Simulation summary

Crystal; Symmetry; Case; Method; Remark; Result
ordered GaP0.4As0.6; I-4m2, tetragonal; -; r2SCAN; -; mean atomic volume 21.7 A^3/atom
Sr2Cr2OS2F2; I4/mmm, tetragonal; at a pressure of 12 GPa; PET-OMat-S (machine-learned potential); -; mean atomic volume 15.1 A^3/atom
LuMgNO; P4/mmm, tetragonal; +1% isotropic strain within the (110) plane; PBEsol; doubtful; "average high-frequency dielectric constant 7.419; polarization-averaged long-wavelength refractive index 2.724"
HfTiMoAu; P4mm, tetragonal; -; LDA; -; ΔH_f -0.39 eV atom⁻¹